First-principles data

Crystal; Space group; System; Functional; Remark; Result
hafnium oxide; P2₁/c; baddeleyite structure, a < b < c, β = 100°, (110)[00-1] shear, all other stress components relaxed; DFT (r2SCAN); -; "strain normal to the plane (at 1.4% shear strain) 0.0 %; strain normal to the plane (at 3.5% shear strain) -0.1 %; strain normal to the plane (at 7% shear strain) -0.1 %; strain normal to the plane (at 8.8% shear strain) -0.2 %; strain normal to the plane (at 10.5% shear strain) -0.1 %; strain normal to the plane (at 11.3% shear strain) -0.1 %"
Si; Fd-3m; ordered alloy with Ge on 1 of 32 Si sites, neutral Si31Ge cell of symmetry I-43m, in shear on (111) along [11-2], other stresses relaxed; DFT (r2SCAN); -; "strain normal to the plane (at 35% shear strain) -1.0 %; strain normal to the plane (at 38.5% shear strain) -1.6 %; strain normal to the plane (at 42% shear strain) -1.9 %"
rhodium; Fm-3m; (111)[11-2] shear superimposed on a constant hydrostatic tensile stress of 2 GPa, other stress components relaxed, stress and strain relative to the hydrostatic state; DFT (r2SCAN); -; strain normal to the plane (at 17.5% shear strain) 2.3 %
iridium; Fm-3m; under (111)[-1-12] shear, all other stress components relaxed; DFT (r2SCAN); past the first instability in r2SCAN; "strain normal to the plane (at 17.5% shear strain) 2.9 %; strain normal to the plane (at 19.1% shear strain) 3.5 %; strain normal to the plane (at 21% shear strain) 4.2 %; strain normal to the plane (at 24.5% shear strain) 5.6 %"
Ag; Fm-3m; in shear on (110) along [1-10], other stresses relaxed; DFT (r2SCAN); -; "strain normal to the plane (at 1.4% shear strain) 0.0 %; strain normal to the plane (at 3.5% shear strain) -0.2 %; strain normal to the plane (at 7% shear strain) -0.6 %; strain normal to the plane (at 10.5% shear strain) -1.1 %; strain normal to the plane (at 12.2% shear strain) -1.5 %; strain normal to the plane (at 14% shear strain) -1.9 %"
W; Im-3m; in shear on (112) along [11-1], other stresses relaxed; DFT (r2SCAN); -; "strain normal to the plane (at 21% shear strain) 3.8 %; strain normal to the plane (at 24.5% shear strain) 4.3 %; strain normal to the plane (at 28% shear strain) 4.8 %"
cobalt disilicide; Fm-3m; fluorite structure, equibiaxial tensile strain in the (110) plane, relaxed along the plane normal; DFT (r2SCAN); -; "strain normal to the plane (at 0.8% biaxial strain) -0.7 %; strain normal to the plane (at 2% biaxial strain) -1.9 %; strain normal to the plane (at 4% biaxial strain) -4.2 %"
gallium arsenide; F-43m; stretched equally in all directions within (100), thickness unconstrained; DFT (r2SCAN); -; "strain normal to the plane (at 22% biaxial strain) -27.1 %; strain normal to the plane (at 22.5% biaxial strain) -28.4 %; strain normal to the plane (at 23% biaxial strain) -32.7 %"
zirconium diboride; P6/mmm; AlB₂-type phase, under pure shear stress on (0001) along [1-100]; DFT (r2SCAN); -; "strain normal to the plane (at 1.4% shear strain) 0.0 %; strain normal to the plane (at 3.5% shear strain) 0.2 %; strain normal to the plane (at 7% shear strain) 0.7 %; strain normal to the plane (at 10.5% shear strain) 1.4 %; strain normal to the plane (at 14% shear strain) 2.6 %; strain normal to the plane (at 17.5% shear strain) 3.9 %"
carbon; Fd-3m; under (110)[001] shear, all other stress components relaxed; DFT (r2SCAN); -; "strain normal to the plane (at 1.4% shear strain) 0.0 %; strain normal to the plane (at 3.5% shear strain) 0.1 %; strain normal to the plane (at 7% shear strain) 0.3 %; strain normal to the plane (at 10.5% shear strain) 0.8 %; strain normal to the plane (at 14% shear strain) 1.4 %; strain normal to the plane (at 17.5% shear strain) 2.5 %"
SiC; P63mc; 4H polytype, in biaxial tension in (11-20), equal strains in the plane, free along its normal; DFT (r2SCAN); -; "strain normal to the plane (at 0.8% biaxial strain) -0.2 %; strain normal to the plane (at 2% biaxial strain) -0.5 %; strain normal to the plane (at 4% biaxial strain) -0.9 %; strain normal to the plane (at 6% biaxial strain) -1.2 %; strain normal to the plane (at 8% biaxial strain) -1.3 %; strain normal to the plane (at 10% biaxial strain) -1.4 %"
aluminum nitride; P6₃mc; ordered alloy formed by replacing 1 out of every 8 N atoms with As, WZ structure, P3m1 Al₈N₇As cell, charge state q = 0, (10-10)[-12-10] shear loading, other σ_ij = 0; DFT (r2SCAN); -; "strain normal to the plane (at 1.4% shear strain) 0.0 %; strain normal to the plane (at 3.5% shear strain) 0.1 %; strain normal to the plane (at 7% shear strain) 0.4 %; strain normal to the plane (at 10.5% shear strain) 0.9 %; strain normal to the plane (at 14% shear strain) 1.6 %; strain normal to the plane (at 15.8% shear strain) 2.0 %"
aluminum; Fm-3m; relaxed (111)[11-2] shear, constant hydrostatic P = 4 GPa, stress and strain measured from the pressurized state; DFT (r2SCAN); past the first instability in r2SCAN; "strain normal to the plane (at 17.5% shear strain) 2.2 %; strain normal to the plane (at 21% shear strain) 3.0 %; strain normal to the plane (at 24.5% shear strain) 3.6 %"
germanium; Fd-3m; relaxed (111)[11-2] shear, constant hydrostatic P = 8 GPa, stress and strain measured from the pressurized state; DFT (r2SCAN); -; "strain normal to the plane (at 1.4% shear strain) 0.0 %; strain normal to the plane (at 3.5% shear strain) 0.0 %; strain normal to the plane (at 7% shear strain) 0.1 %; strain normal to the plane (at 10.5% shear strain) 0.1 %; strain normal to the plane (at 14% shear strain) 0.2 %; strain normal to the plane (at 17.5% shear strain) 0.2 %"
Ni; Fm-3m; in shear on (110) along [1-10], other stresses relaxed; DFT (PBEsol); -; "strain normal to the plane (at 1.4% shear strain) 0.0 %; strain normal to the plane (at 3.5% shear strain) -0.1 %; strain normal to the plane (at 7% shear strain) -0.3 %; strain normal to the plane (at 10.5% shear strain) -0.7 %; strain normal to the plane (at 14% shear strain) -1.3 %; strain normal to the plane (at 17.5% shear strain) -2.1 %"
tantalum; Im-3m; (112)[-1-11] shear superimposed on a constant hydrostatic tensile stress of 2 GPa, other stress components relaxed, stress and strain relative to the hydrostatic state; DFT (r2SCAN); past the first instability in r2SCAN; "strain normal to the plane (at 17.5% shear strain) 0.9 %; strain normal to the plane (at 19% shear strain) 1.0 %; strain normal to the plane (at 21% shear strain) 1.1 %; strain normal to the plane (at 24.5% shear strain) 1.5 %"